Simulation summary

Task: estimate the r²SCAN with spin–orbit coupling result for C11H9N5O6 (P-1).
Answer: SOC-induced valence-band spin splitting 0.00 meV, linear spin-splitting coefficient for holes 0.00 eV Å, conduction-band spin splitting Δ_c 0.00 meV and linear spin-splitting coefficient of the conduction band 0.00 eV Å

Q: What does r²SCAN with spin–orbit coupling give for C6H8N2O2 (P-1)?
A: The SOC-induced valence-band spin splitting is 0.00 meV, the linear spin-splitting coefficient for holes is 0.00 eV Å, the conduction-band spin splitting Δ_c is 0.00 meV and the linear spin-splitting coefficient of the conduction band is 0.00 eV Å.

Task: estimate the r²SCAN with spin–orbit coupling result for Ba2HfSe3S (Immm).
Answer: SOC-induced valence-band spin splitting 0.00 meV, linear spin-splitting coefficient for holes 0.00 eV Å, conduction-band spin splitting Δ_c 0.00 meV and linear spin-splitting coefficient of the conduction band 0.00 eV Å

Task: estimate the r²SCAN with spin–orbit coupling result for K3Ti(O2)2F3 (Cmcm).
Answer: SOC-induced valence-band spin splitting 0.00 meV, linear spin-splitting coefficient for holes 0.00 eV Å, conduction-band spin splitting Δ_c 0.00 meV and linear spin-splitting coefficient of the conduction band 0.00 eV Å

Q: What does r²SCAN with spin–orbit coupling give for NaAc4AuO8 (Cmmm)?
A: The SOC-induced valence-band spin splitting is 0.00 meV, the linear spin-splitting coefficient for holes is 0.00 eV Å, the conduction-band spin splitting Δ_c is 0.00 meV and the linear spin-splitting coefficient of the conduction band is 0.00 eV Å.

Q: What does r²SCAN with spin–orbit coupling give for Cs3LaBr6 (C2/c)?
A: The SOC-induced valence-band spin splitting is 0.00 meV, the linear spin-splitting coefficient for holes is 0.00 eV Å, the conduction-band spin splitting Δ_c is 0.00 meV and the linear spin-splitting coefficient of the conduction band is 0.00 eV Å.

Task: estimate the r²SCAN with spin–orbit coupling result for sodium hexatitanate (C2/m).
Answer: SOC-induced valence-band spin splitting 0.00 meV, linear spin-splitting coefficient for holes 0.00 eV Å, conduction-band spin splitting Δ_c 0.00 meV and linear spin-splitting coefficient of the conduction band 0.00 eV Å

Task: estimate the r²SCAN with spin–orbit coupling result for KTlMgBr4 (P21/m).
Answer: SOC-induced valence-band spin splitting 0.00 meV, linear spin-splitting coefficient for holes 0.00 eV Å, conduction-band spin splitting Δ_c 0.00 meV and linear spin-splitting coefficient of the conduction band 0.00 eV Å

Task: estimate the r²SCAN with spin–orbit coupling result for Ba3PbO4 (C2/m).
Answer: SOC-induced valence-band spin splitting 0.00 meV, linear spin-splitting coefficient for holes 0.00 eV Å, conduction-band spin splitting Δ_c 0.00 meV and linear spin-splitting coefficient of the conduction band 0.00 eV Å

Task: estimate the r²SCAN with spin–orbit coupling result for FrRb3Au4 (R-3m).
Answer: SOC-induced valence-band spin splitting 0.00 meV, linear spin-splitting coefficient for holes 0.00 eV Å, conduction-band spin splitting Δ_c 0.00 meV and linear spin-splitting coefficient of the conduction band 0.00 eV Å

Task: estimate the r²SCAN with spin–orbit coupling result for Mg2HgZnS4 (I-42m).
Answer: SOC-induced valence-band spin splitting 2 meV, linear spin-splitting coefficient for holes 0.14 eV Å and conduction-band spin splitting Δ_c 0.00 meV

Task: estimate the r²SCAN with spin–orbit coupling result for Tl2Ni3PtSe6 (P-3m1).
Answer: SOC-induced valence-band spin splitting 0.00 meV, linear spin-splitting coefficient for holes 0.00 eV Å, conduction-band spin splitting Δ_c 0.00 meV and linear spin-splitting coefficient of the conduction band 0.00 eV Å

Q: What does r²SCAN with spin–orbit coupling give for C6H5NO7PbS (P-1)?
A: The SOC-induced valence-band spin splitting is 0.00 meV, the linear spin-splitting coefficient for holes is 0.00 eV Å, the conduction-band spin splitting Δ_c is 0.00 meV and the linear spin-splitting coefficient of the conduction band is 0.00 eV Å.

Q: What does r²SCAN with spin–orbit coupling give for C29H33BNO2P (P1)?
A: The SOC-induced valence-band spin splitting is 0.00 meV and the conduction-band spin splitting Δ_c is 0.00 meV.

Task: estimate the r²SCAN with spin–orbit coupling result for Rb6O2Se (C2/m).
Answer: SOC-induced valence-band spin splitting 0.00 meV, linear spin-splitting coefficient for holes 0.00 eV Å, conduction-band spin splitting Δ_c 0.00 meV and linear spin-splitting coefficient of the conduction band 0.00 eV Å

Q: What does r²SCAN with spin–orbit coupling give for YCuSnSe3 (Cmcm)?
A: The SOC-induced valence-band spin splitting is 0.00 meV, the linear spin-splitting coefficient for holes is 0.00 eV Å, the conduction-band spin splitting Δ_c is 0.00 meV and the linear spin-splitting coefficient of the conduction band is 0.00 eV Å.

Q: What does r²SCAN with spin–orbit coupling give for BaCaMo2O8 (I-4m2)?
A: The SOC-induced valence-band spin splitting is 0.00 meV and the conduction-band spin splitting Δ_c is 0.00 meV.

Q: What does r²SCAN with spin–orbit coupling give for CsReBrCl3 (Ama2)?
A: The SOC-induced valence-band spin splitting is 5 meV, the linear spin-splitting coefficient for holes is 0.05 eV Å and the conduction-band spin splitting Δ_c is 0.00 meV.

Q: What does r²SCAN with spin–orbit coupling give for BaO2 (P21/c)?
A: The SOC-induced valence-band spin splitting is 0.00 meV, the linear spin-splitting coefficient for holes is 0.00 eV Å, the conduction-band spin splitting Δ_c is 0.00 meV and the linear spin-splitting coefficient of the conduction band is 0.00 eV Å.

Task: estimate the r²SCAN with spin–orbit coupling result for Na2HPO4·H2O (P-1).
Answer: SOC-induced valence-band spin splitting 0.00 meV, linear spin-splitting coefficient for holes 0.00 eV Å, conduction-band spin splitting Δ_c 0.00 meV and linear spin-splitting coefficient of the conduction band 0.00 eV Å

Q: What does r²SCAN with spin–orbit coupling give for RbCuO (I4/mmm)?
A: The SOC-induced valence-band spin splitting is 0.00 meV, the linear spin-splitting coefficient for holes is 0.00 eV Å, the conduction-band spin splitting Δ_c is 0.00 meV and the linear spin-splitting coefficient of the conduction band is 0.00 eV Å.

Q: What does r²SCAN with spin–orbit coupling give for Sr3PdAs2 (Pnma)?
A: The SOC-induced valence-band spin splitting is 0.00 meV, the linear spin-splitting coefficient for holes is 0.00 eV Å, the conduction-band spin splitting Δ_c is 0.00 meV and the linear spin-splitting coefficient of the conduction band is 0.00 eV Å.

Task: estimate the r²SCAN with spin–orbit coupling result for CuGaHfSe3 (Cmcm).
Answer: SOC-induced valence-band spin splitting 0.00 meV, linear spin-splitting coefficient for holes 0.00 eV Å, conduction-band spin splitting Δ_c 0.00 meV and linear spin-splitting coefficient of the conduction band 0.00 eV Å

Q: What does r²SCAN with spin–orbit coupling give for YAgCr2O8 (I-4m2)?
A: The SOC-induced valence-band spin splitting is 0.00 meV and the conduction-band spin splitting Δ_c is 0.00 meV.

Task: estimate the r²SCAN with spin–orbit coupling result for TlCdBrCl2 (Cmcm).
Answer: SOC-induced valence-band spin splitting 0.00 meV, linear spin-splitting coefficient for holes 0.00 eV Å, conduction-band spin splitting Δ_c 0.00 meV and linear spin-splitting coefficient of the conduction band 0.00 eV Å

Q: What does r²SCAN with spin–orbit coupling give for silicon pyrophosphate (P63/m)?
A: The SOC-induced valence-band spin splitting is 0.00 meV, the linear spin-splitting coefficient for holes is 0.00 eV Å, the conduction-band spin splitting Δ_c is 0.00 meV and the linear spin-splitting coefficient of the conduction band is 0.00 eV Å.

Q: What does r²SCAN with spin–orbit coupling give for Cs2TlZn2F7 (I4/mmm)?
A: The SOC-induced valence-band spin splitting is 0.00 meV, the linear spin-splitting coefficient for holes is 0.00 eV Å, the conduction-band spin splitting Δ_c is 0.00 meV and the linear spin-splitting coefficient of the conduction band is 0.00 eV Å.

Task: estimate the r²SCAN with spin–orbit coupling result for Cs2RbMgF5 (Immm).
Answer: SOC-induced valence-band spin splitting 0.00 meV, linear spin-splitting coefficient for holes 0.00 eV Å, conduction-band spin splitting Δ_c 0.00 meV and linear spin-splitting coefficient of the conduction band 0.00 eV Å

Q: What does r²SCAN with spin–orbit coupling give for Al2TeSeCl2 (Cm)?
A: The SOC-induced valence-band spin splitting is 20 meV, the linear spin-splitting coefficient for holes is 0.60 eV Å, the conduction-band spin splitting Δ_c is 0.00 meV and the linear spin-splitting coefficient of the conduction band is 0.13 eV Å.

Task: estimate the r²SCAN with spin–orbit coupling result for RbPH (P1).
Answer: SOC-induced valence-band spin splitting 0.00 meV and conduction-band spin splitting Δ_c 1 meV

Task: estimate the r²SCAN with spin–orbit coupling result for C21H14ClFO2 (P-1).
Answer: SOC-induced valence-band spin splitting 0.00 meV, linear spin-splitting coefficient for holes 0.00 eV Å, conduction-band spin splitting Δ_c 0.00 meV and linear spin-splitting coefficient of the conduction band 0.00 eV Å

Q: What does r²SCAN with spin–orbit coupling give for Al3AsTe3 (Cm)?
A: The SOC-induced valence-band spin splitting is 0.00 meV, the linear spin-splitting coefficient for holes is 0.08 eV Å, the conduction-band spin splitting Δ_c is 8 meV and the linear spin-splitting coefficient of the conduction band is 0.29 eV Å.